First-principles data

With BEEF-vdW, we obtain for the (100) facet of lanthanum zinc rhodium germanide (LaZnRhGe2) (I-4m2) (8.3 Å film) (remark: doubtful: it includes the strain energy of another functional's geometry) a specific surface energy of 1.16 J/m2. With DFT (r2SCAN), we obtain for the (001) facet of titanium indium carbide (Ti4In2C) (I4_1/amd) (6.4 Å film) a specific surface energy of 1.15 J/m2. Calculations on the Nb_Zr defect in Zr-Mn-In compound ZrMn4In (F-43m) (1 in 4) with DFT (PBEsol) yield a D(E) averaged from about 0.4 eV below to about 0.4 eV above EF of 1.238 states/eV per atom, a DOS spin polarization near EF of 30.82 %, a total spin moment ms of the cell of 9.709 μB and a maximum local spin moment of 0.800 μB. Calculations on a freestanding sheet of ordered W0.5Mo0.5S0.5Se1.5 (P2/m) (2 layers) with MS1 yield an E_vac − E_VBM of 5.53 eV. Calculations on Sc substituting for Hf in HfTaMn2 (P4/mmm) (1 in 8) with DFT (PBEsol) yield a substitutional energy of 0.60 eV. With DFT (r2SCAN), we obtain for the neutral Co_Al defect in Ti2IrCo2PtAl2 (P-4m2) (32-atom cell) a D(E) averaged from about 0.4 eV below to about 0.4 eV above EF of 0.340 states/eV per atom, a DOS spin polarization near EF of 73.49 %, a total spin moment ms of the cell of 14 μB and a maximum local spin moment of 2.137 μB. With DFT (r2SCAN), we obtain for the Si_Pt defect in CaF2-type PtAl2 (1 in 8) a D(E) averaged from about 0.4 eV below to about 0.4 eV above EF of 0.317 states/eV per atom. Calculations on the (001) facet of Sb5Se8 (F-43m) (5.8 Å film) with HSEsol yield a computed VBM–CBM gap of 0.00 eV. Calculations on the (010) facet of zirconium palladium germanide (ZrPdGe) (P2_1/m) (5.9 Å film) with DFT (r2SCAN) yield a work function φ of 4.24 eV. With DFT (r2SCAN), we obtain for the Ag_Mg defect in wurtzite MgSe (P6_3mc) (1 in 24) a substitutional energy of 3.82 eV. Calculations on a (001)-oriented film of Fe-Zn compound Fe4Zn3 (about 10 Å thick ({100} on the underlying cubic axes)) with WC yield a D(E) averaged from about 0.2 eV below to about 0.2 eV above EF of 0.836 states/eV per atom, a DOS spin polarization near EF of 29.44 % and a maximum local spin moment of 2.177 μB. With WC, we obtain for Na5GaGe2 (P21/m) (remark: doubtful: it includes the strain energy of another functional's geometry) a formation energy of -0.14 eV per atom. With DFT (PBEsol), we obtain for the Zn_Mn defect in quadruple perovskite YMn3Al4O12 (1 in 6) (remark: not the ground state) a maximum local spin moment of 3.585 μB. Calculations on the (010) facet of TlHClBr (Cm) (15.0 Å film) with HISS yield a computed direct gap Eg,dir of 4.710 eV. Calculations on the (001) facet of ruthenium silicide (Ru2Si) (C2/m) (21.7 Å film) with WC yield a work function φ of 4.55 eV. Calculations on the (010) facet of La3PAs2 (Immm) (12.1 Å film) with PET-MAD-S 1.6 (machine-learned potential) yield a specific surface energy of 0.63 J/m2. With DFT (PBEsol), we obtain for the (100) facet of strontium scandium phosphide (SrScP) (P4/nmm) (22.9 Å film) a work function φ of 3.15 eV. With r2SCAN+rVV10, we obtain for a sheet of NiCO5 (P1) (1 layer) a mean nearest-neighbour distance of 1.357 Å, a thickness d from the bottommost to the topmost atom of 3.690 Å, a lattice parameter along the a axis of 3.092 Å and a unit-cell parameter b of 4.421 Å. With PET-OMAD-S+D3(BJ) (machine-learned potential), we obtain for a freestanding sheet of ordered Sb2SSe0.5Te1.5 (Cm) (3 layers) a cleavage energy of 0.79 J/m2. Calculations on the neutral Li_i defect in CsRbTeF6 (P3) (27-atom cell) with AM05 yield a total spin moment ms of the cell of 1 μB and a maximum local spin moment of 0.380 μB. Calculations on the (10-10) surface of Ta2NbC3 (P-3m1) (10.9 Å film) with DFT (PBEsol) yield a work function φ of 4.25 eV. With MACE-MPA-0 (machine-learned potential), we obtain for the (110) surface of Ru2PtNiAl4 (P4mm) (6.4 Å film) a specific surface energy of 1.76 J/m2. With HSE06+D3(BJ), we obtain for a freestanding sheet of In2SSe2 (C2/m) (2 layers) a computed direct gap Eg,dir of 2.243 eV and an orientationally averaged effective hole mass (harmonic average) of 0.323 m_0. With DFT (r2SCAN), we obtain for PdSi7O16 (P1) (far pair) a closest separation of the Pd atom pair of 5.093 Å. With r2SCAN+D4, we obtain for the (100) facet of magnesium copper indium sulfide (Mg2CuInS4) (I-42m) (8.4 Å film) an E_vac − E_CBM of 3.69 eV. Calculations on the (10-10) facet of Ru-Pt-Ga compound Ru3PtGa4 (R-3m) (3.7 Å film) with DFT (r2SCAN) yield a D(E) averaged from about 0.2 eV below to about 0.2 eV above EF of 0.560 states/eV per atom. With r2SCAN-L, we obtain for vanadium on the As site (site 3 of 4) in AsS2 (P2_1) (1 in 8) a total spin moment ms of the cell of 2 μB and a maximum local spin moment of 1.813 μB. With hybrid DFT (HSE06), we obtain for the (010) surface of Pb4SnS4Se (Cm) (4.2 Å film) an E_vac − E_CBM of 2.95 eV. With hybrid DFT (HSE06), we obtain for the neutral Vac_Ta defect in TaNb2SiC4 (P3m1) (32-atom cell) a D(E) averaged from about 0.4 eV below to about 0.4 eV above EF of 0.297 states/eV per atom. With r2SCAN+SOC, we obtain for the (10-10) facet of W-Ag compound W6Ag (R-3) (10.3 Å film) a computed VBM–CBM gap of 0.00 eV. With DFT (r2SCAN), we obtain for the (110) surface of Ti5CrRh4 (P4/mmm) (6.3 Å film) (remark: doubtful) a D(E) averaged from about 0.2 eV below to about 0.2 eV above EF of 0.776 states/eV per atom. Calculations on the Sc-Rh-Ni-Ga compound Sc4Rh2NiGa (R-3m) with DFT (PBEsol) yield a volume per atom of 16.5 Å³ per atom.